Simulation summary

- TiRhP (10-10) in P-62m, 21.5 Å film: HSEsol density of states within about 0.2 eV of the Fermi level 0.406 states/eV per atom
- Ba4ZnCd3O4S4 in Cm: GW (G0W0@PBEsol) calculated band gap 3.03 eV
- La2Pt4CuSi3 in C222, Ru-on-Pt substitution (site 1 of 3), 1 in 12: r²SCAN density of states within about 0.4 eV of the Fermi level 0.463 states/eV per atom
- ZrSnS2Se2 in P-3m1, Al-on-Sn substitution, 1 in 4: r2SCAN+D3(BJ) calculated widest gap near the Fermi level 0.317 eV, calculated gap between filled and empty levels 0.000 eV
- diphosphorus triselenide in P21/c: PBE0-1/3 calculated band gap 3.96 eV
- Sc3Ti2TaN6 in C2/m, neutral missing Sc atom (site 2 of 2), 36-atom cell: HSE density of states within about 0.4 eV of the Fermi level 0.224 states/eV per atom
- MgLa2N2 in I4/mmm: HSE density of states within about 0.4 eV of the Fermi level 0.275 states/eV per atom
- Ir8Cu (110) in I4/mmm, 11.4 Å film: GGA-PBEsol density of states within about 0.2 eV of the Fermi level 1.292 states/eV per atom
- SrCa4Au2, (001) film, about 8 Å thick (on the ordered crystal's own axes), with Y for the outermost Ca: GGA-PBEsol mean distance to the nearest neighbour 2.945 Å, height between the outermost atoms 6.918 Å, distance from a replaced site to the nearest atom of the rest of the film 2.736 Å
- NiWP2 (10-10) in P63/mmc, 5.7 Å film: HSEsol (remark: doubtful: it includes the strain energy of another functional's geometry) surface energy 2.15 J/m²
- BaAsF (001) in Cmcm, 8.7 Å film: r²SCAN mean distance to the nearest neighbour 2.498 Å, distance between the film's outermost nuclei 6.568 Å, shortest distance between two atoms 2.346 Å
- KAg2SbSe4 (100) in I-42m, 7.0 Å film: GGA-PBEsol (remark: doubtful: the cells may differ in a second way, such as a distortion that only some of them made, so their differences needn't come from the stated change) surface energy 0.14 J/m²